Simulation summary

P at an Ta site in a-Ir45Ta55, mean value over the sites sampled by PBEsol on r2SCAN geometries (remark: not checked against measurements; a learned potential made the glass; only 1 site gave a value; sites were chosen for an easy hop of the host's atom) -> E_b(solute–V_Ta), neighbouring pair, positive for attraction -0.57 eV
Bi at an Ta site in a-TaN, mean value over the sites sampled by PBEsol on r2SCAN geometries (remark: not checked against measurements; a learned potential made the glass; some hops differ from the host atom's; only 1 site gave a value; sites were chosen for an easy hop of the host's atom) -> E_b(solute–V_Ta), neighbouring pair, positive for attraction 0.80 eV
Si on Ta's site in amorphous Ta50C25N25, mean over sites by r²SCAN (remark: not checked against measurements; a learned potential made the glass; only 2 sites gave a value; sites were chosen for an easy hop of the host's atom) -> E_b(solute–V_Ta), neighbouring pair, positive for attraction 0.24 eV, excess activation energy of vacancy-mediated hopping over Ta's own (hop barrier difference less vacancy binding) -1.23 eV
B at an Ta site in a-Cu50Ta50, mean value over the sites sampled by RPBE on r2SCAN geometries (remark: not checked against measurements; a learned potential made the glass; some hops don't start from their lowest state; some hops differ from the host atom's; only 1 site gave a value; sites were chosen for an easy hop of the host's atom) -> E_b(solute–V_Ta), neighbouring pair, positive for attraction -0.55 eV
Ti on Ta's site in amorphous Ni50Ta50, mean over sites by r²SCAN (remark: not checked against measurements; a learned potential made the glass; only 2 sites gave a value; sites were chosen for an easy hop of the host's atom) -> E_b(solute–V_Ta), neighbouring pair, positive for attraction 0.09 eV, migration barrier into a neighboring Ta vacancy 0.13 eV
Hf at an Ta site in a-Ta39Al14N47, mean value over the sites sampled by PBEsol on r2SCAN geometries (remark: not checked against measurements; a learned potential made the glass; sites were chosen for an easy hop of the host's atom) -> E_b(solute–V_Ta), neighbouring pair, positive for attraction 0.14 eV, migration barrier into a neighboring Ta vacancy 1.13 eV, excess activation energy of vacancy-mediated hopping over Ta's own (hop barrier difference less vacancy binding) -0.53 eV
La at an Ta site in a-TaN, mean value over the sites sampled by RPBE on r2SCAN geometries (remark: not checked against measurements; a learned potential made the glass; some hops don't start from their lowest state; some hops differ from the host atom's; only 2 sites gave a value; sites were chosen for an easy hop of the host's atom) -> E_b(solute–V_Ta), neighbouring pair, positive for attraction 1.59 eV
In at an Ta site in a-Ta4N, mean value over the sites sampled by RPBE on r2SCAN geometries (remark: not checked against measurements; a learned potential made the glass; only 2 sites gave a value; sites were chosen for an easy hop of the host's atom) -> E_b(solute–V_Ta), neighbouring pair, positive for attraction 0.19 eV, migration barrier into a neighboring Ta vacancy 0.72 eV, excess activation energy of vacancy-mediated hopping over Ta's own (hop barrier difference less vacancy binding) -0.49 eV
Sb on Ta's site in amorphous Ru50Ta50, mean over sites by PBEsol on r2SCAN geometries (remark: not checked against measurements; a learned potential made the glass; only 1 site gave a value; sites were chosen for an easy hop of the host's atom) -> E_b(solute–V_Ta), neighbouring pair, positive for attraction 0.33 eV
Nb at an Ta site in a-Ta39Al14N47, mean value over the sites sampled by r²SCAN (remark: not checked against measurements; a learned potential made the glass; sites were chosen for an easy hop of the host's atom) -> E_b(solute–V_Ta), neighbouring pair, positive for attraction -0.14 eV, migration barrier into a neighboring Ta vacancy 1.39 eV, excess activation energy of vacancy-mediated hopping over Ta's own (hop barrier difference less vacancy binding) 0.06 eV